First-principles data

Formula	Space group	Case	Method	Remark	Result
K$_{3}$RbCdP$_{2}$	R3m, #160	-	DFT-r2SCAN	-	conduction-band effective mass 0.29 mₑ
K$_{2}$BiRuO$_{6}$	Fm$\bar{3}$m, #225	-	PBEsol+DMFT	-	highest long-lived on-site d-electron moment in the paramagnetic (PM) phase 1.322 μB; largest unscreened (instantaneous) d-shell local moment 2.042 μB; m*/m$_{band}$ 1.984
BiTlF$_{6}$	Fm$\bar{3}$m, #225	-	DFT-r2SCAN	-	theoretical lowest direct band-gap energy E$_{dir}$ 3.309 eV
Y$_{2}$FeC	Immm, #71	-	PBEsol+SOC	-	electronic density of states near the Fermi level (within about 0.2 eV) 0.808 states/eV per atom; largest local magnetic moment (spin contribution) 0.860 μB; maximum absolute site-resolved orbital moment m$_{orb}$ 0.015 μB
TiSe$_{2}$	R$\bar{3}$m, #166	(0001) plane strained biaxially by +2.4%	r2SCAN+D3(BJ)	doubtful: the average over energy may be far from the value at the Fermi level itself, and can even change the other way	electronic density of states near the Fermi level (within about 0.2 eV) 0.168 states/eV per atom
Sn2Ge5Si	Pmm2	-	DFT-r2SCAN	-	unit-cell edge length a 4.149 Å; cell length b 4.156 Å; lattice parameter c 11.77 Å; ρ 5.145 g/cm3; mean nearest-neighbour distance 2.509 Å
PbSnS$_{2}$	Amm2, #38	-	rev-vdW-DF2	-	formation energy from the elements -0.6 eV atom⁻¹
V4CrRu3	P4/mmm	on the lattice of V4CrFe3	DFT-PBEsol	-	mean nearest-neighbour distance 2.445 Å; avg. 1NN shell distance (Ru site) 2.603 Å